{"compound": "Gd2Cl5", "space_group": "P21/m", "method": "r2SCAN+rVV10", "volume [Å³ per atom]": 24.7}
{"compound": "TbCrTeO6", "space_group": "P-31c", "method": "HSE", "remark": "4f levels left out", "calculated least direct gap [eV]": 4.66, "calculated band gap with spin-orbit coupling [eV]": 4.48}
{"compound": "ScRhAl", "space_group": "Imma", "method": "r²SCAN", "elastic constant (C11) [GPa]": 215, "elastic constant (C12) [GPa]": 48.6, "elastic constant (C13) [GPa]": 126, "elastic constant (C22) [GPa]": 301, "elastic constant (C23) [GPa]": 91.9, "elastic constant (C33) [GPa]": 221}
{"compound": "MgHf2Ni9", "space_group": "P4/mmm", "method": "r²SCAN", "energy of formation [eV per atom]": -0.34}
{"compound": "monoclinic Bi3InSn2Se8", "space_group": "C2/m", "method": "r2SCAN+rVV10 shifted to the HSE06 gap", "refractive index at 589 nm (at 39° from c)": 4.63, "refractive index at 589 nm (along b)": 5.24, "refractive index at 589 nm (at 15° from a)": 5.13}
{"compound": "monoclinic BaTeF", "space_group": "C2/m", "method": "r2SCAN+rVV10", "electron mass (at 14° from the normal to the ab plane) [m_e]": 1.6, "electron mass (along b) [m_e]": 3.2, "electron mass (at 14° from a) [m_e]": 4.4}
{"compound": "orthorhombic ZrO2 (zirconia)", "space_group": "Pnma", "method": "r2SCAN shifted to the HSE06 gap", "refractive index at long wavelengths": 2.02, "electronic permittivity": 4.07, "refractive index at 589 nm": 2.06, "birefringence at long wavelengths": 0.152, "birefringence at 589 nm": 0.159, "Abbe number": 37, "experiment": "ZrO2 (baddeleyite, P21/c): size of the birefringence = 0.07 (single crystal, at 589 nm); ZrO2 (phase not stated): refractive index = 2.2 (average index), electronic permittivity = 4.8 (refractive index squared)"}
{"compound": "monoclinic C4H14CuK2N6O8", "space_group": "P21/c", "method": "r2SCAN+rVV10", "gap slope with pressure [meV/GPa]": 5.3, "calculated gap slope with log volume [eV]": -0.11, "calculated least direct gap slope with log volume [eV]": 0.72, "hydrostatic bulk modulus [GPa]": 20.3}
{"compound": "monoclinic ordered Ba2.5Sr0.5Pd2", "space_group": "C2/m", "method": "r²SCAN", "bulk modulus [GPa]": 19}
{"compound": "tetragonal Sr2MgPd3Ge4", "space_group": "P-4m2", "method": "r²SCAN", "plasma frequency [eV]": 4.79, "rms Fermi velocity [×10⁵ m/s]": 6.12, "resistivity times mean free path [×10⁻¹⁶ Ω m²]": 13.8, "lowest plasma frequency [eV]": 3.43, "highest plasma frequency [eV]": 5.34, "resistivity times mean free path along best axis [×10⁻¹⁶ Ω m²]": 11.1}
{"compound": "tetragonal CaScInGa", "space_group": "P4mm", "method": "r²SCAN", "quadrupole coupling size (Sc) [MHz]": 11.1, "highest NQR line (Sc) [MHz]": 2.39, "field gradient Vzz (In) [×10²¹ V/m²]": -1.35, "field gradient's asymmetry (In)": 0.00, "quadrupole coupling size (In) [MHz]": 25.2, "highest NQR line (In) [MHz]": 4.20}
{"compound": "monoclinic Rb3Pb2NpTe6", "space_group": "C2/m", "method": "r2SCAN+rVV10", "mean Bader charge (Rb) [e]": 0.77, "mean Bader charge (Pb) [e]": 0.79, "mean Bader charge (Np) [e]": 1.72, "mean Bader charge (Te) [e]": -0.94}
{"compound": "tetragonal CsMgAs", "space_group": "P4/nmm", "method": "r2SCAN+rVV10", "energy above hull [meV/atom]": 0.0, "cohesive energy [eV/atom]": 2.74, "density [g/cm³]": 4.25}
{"compound": "Ca4LaMg5", "space_group": "P4/mmm", "method": "r²SCAN", "plasma frequency [eV]": 3.75, "rms Fermi velocity [×10⁵ m/s]": 4.64, "resistivity times mean free path [×10⁻¹⁶ Ω m²]": 17.4, "lowest plasma frequency [eV]": 3.22, "highest plasma frequency [eV]": 3.99, "resistivity times mean free path along best axis [×10⁻¹⁶ Ω m²]": 15.6}
{"compound": "monoclinic Ba3Au4Sb2", "space_group": "C2/m", "method": "r2SCAN+rVV10", "resistivity times mean free path along worst axis [×10⁻¹⁶ Ω m²]": 526}
{"compound": "monoclinic CsTeS2", "space_group": "P2/c", "method": "r2SCAN+rVV10", "band centre from the valence band top (filled shells, S 3p) [eV]": -2.70}